First-principles data

rs-GaN with 50 cation% Er, fully relaxed, single Ga24Er24N48 SQS
functional: GGA-PBEsol
remark: the same calculation in r2SCAN+rVV10 missed its lab check
E − Ewz: 217.4 meV per formula unit